Relaxed structures from a DFT study of C on N's site next to O on N's site in AlN (P63mc)

They can include metastable forms, forms that only their symmetry keeps from distorting, and reference structures, such as a clean host or a free molecule. Many lattices were held, and may come from another functional. Learned potentials proposed many of the starting structures, and made any amorphous part.

A supercell with the defect (80 Al, 1 C, 78 N and 1 O atoms, charge -1, net moment 1 μB), relaxed in HSE06:
160
Lattice="-12.4285 0 0 6.2142 -5.3817 9.9579 -1.5536 13.4542 0" pbc="T T T"
Al -12.427 1.802 0.005
Al -9.32 1.791 0.004
Al -6.215 1.792 0.005
Al -3.101 1.806 0.005
Al -7.766 4.485 0.002
Al -4.658 4.489 0.006
Al -1.542 4.507 0.023
Al -6.21 7.172 0
Al -10.891 9.847 0.025
Al -7.772 9.86 0.004
Al -4.654 9.865 -0.001
Al -9.327 12.545 0.008
Al -12.434 12.556 0.006
O -12.286 7.09 1.699
N -10.876 -0.893 1.905
N -7.782 -0.92 1.907
N -4.658 -0.897 1.896
N -1.559 -0.882 1.892
N -9.318 1.785 1.901
N -6.218 1.787 1.906
N -3.099 1.821 1.906
N 0.001 1.809 1.903
N -10.859 4.457 1.853
N -7.767 4.482 1.902
N -4.663 4.482 1.905
N -1.528 4.567 1.925
N -9.294 7.176 1.853
N -6.218 7.173 1.897
N -3.146 7.161 1.864
N -10.934 9.804 1.927
N -7.777 9.859 1.903
N -4.643 9.855 1.905
N -1.563 9.91 1.866
Al -10.876 0.9 2.491
Al -7.771 0.881 2.489
Al -4.652 0.902 2.482
Al -1.552 0.909 2.484
Al -9.32 3.579 2.494
Al -6.214 3.585 2.493
Al -3.084 3.627 2.494
Al 0.007 3.615 2.501
Al -10.799 6.234 2.484
Al -7.766 6.283 2.496
Al -4.671 6.278 2.489
Al -3.055 8.939 2.501
Al -9.338 8.952 2.502
Al -6.208 8.968 2.484
Al -10.896 11.623 2.495
Al -7.767 11.653 2.484
Al -4.654 11.652 2.479
Al -1.561 11.675 2.483
Al -1.552 6.409 2.563
Al -0.112 8.907 2.565
N -9.319 -1.794 4.393
N -6.207 -1.788 4.385
N -3.107 -1.792 4.384
N -0.01 -1.784 4.388
N -7.763 0.889 4.389
N -4.658 0.901 4.387
N -1.557 0.893 4.385
N 1.553 0.886 4.391
N -9.317 3.561 4.389
N -6.217 3.591 4.393
N -3.108 3.592 4.391
N -0.014 3.556 4.395
N -7.749 6.289 4.392
N -4.669 6.285 4.39
C 1.518 6.298 4.374
N -9.301 8.999 4.397
N -6.211 8.974 4.389
N -3.115 8.975 4.411
N -1.608 6.264 4.457
N -0.013 9.027 4.459
Al -7.766 -0.904 4.969
Al -4.658 -0.897 4.964
Al -1.558 -0.895 4.972
Al 1.553 -0.908 4.977
Al -9.321 1.785 4.974
Al -6.215 1.796 4.968
Al -3.103 1.801 4.964
Al -0.001 1.784 4.976
Al -7.784 4.494 4.969
Al -4.66 4.493 4.973
Al -1.547 4.479 4.994
Al 1.542 4.492 4.978
Al -9.337 7.182 4.979
Al -6.215 7.18 4.981
Al -3.127 7.18 5.006
Al -0.033 7.195 4.998
Al -7.76 9.872 4.978
Al -4.664 9.869 4.976
Al -1.569 9.882 5.005
Al 1.563 9.865 4.997
N -6.207 -3.583 6.882
N -3.11 -3.589 6.881
N -0.013 -3.578 6.905
N 3.116 -3.58 6.904
N -7.765 -0.899 6.871
N -4.657 -0.905 6.864
N -1.554 -0.897 6.873
N 1.555 -0.904 6.881
N -6.21 1.792 6.875
N -3.099 1.797 6.864
N 0.001 1.786 6.877
N 3.108 1.786 6.875
N -7.772 4.487 6.873
N -4.662 4.486 6.875
N -1.552 4.475 6.899
N 1.55 4.46 6.9
N -9.306 7.191 6.903
N -6.21 7.178 6.884
N -3.124 7.177 6.907
N -0.029 7.193 6.924
Al -7.771 0.892 7.449
Al -4.643 0.889 7.428
Al -6.218 3.596 7.446
Al 1.548 6.28 7.423
Al -6.214 -1.792 7.463
Al -3.102 -1.798 7.459
Al -0.001 -1.789 7.477
Al 3.113 -1.79 7.478
Al -1.549 0.895 7.458
Al 1.553 0.893 7.46
Al -3.109 3.59 7.467
Al 0.003 3.581 7.477
Al 3.104 3.585 7.462
Al -7.77 6.286 7.463
Al -4.668 6.274 7.483
Al -1.561 6.277 7.477
Al -6.215 8.97 7.471
Al -3.113 8.97 7.481
Al -0.002 8.979 7.477
Al 3.114 8.973 7.478
N -4.63 0.88 9.318
N -4.66 -4.483 9.373
N -1.555 -4.492 9.383
N 1.558 -4.473 9.384
N 4.664 -4.474 9.38
N -6.217 -1.786 9.362
N -3.094 -1.803 9.355
N 0.003 -1.792 9.377
N 3.119 -1.776 9.383
N -1.543 0.89 9.353
N 1.552 0.892 9.355
N 4.667 0.904 9.35
N -6.219 3.581 9.35
N -3.118 3.589 9.366
N -0.002 3.583 9.38
N 3.112 3.585 9.359
N -7.765 6.284 9.36
N -4.67 6.263 9.387
N -1.56 6.273 9.382
N 1.555 6.276 9.356
Al -6.182 1.776 9.826
Al -4.649 -0.91 9.932
Al -3.091 1.792 9.933
Al 3.101 1.793 9.944
Al 4.657 4.492 9.944
Al 0.004 7.173 9.945
Al 3.103 7.176 9.945
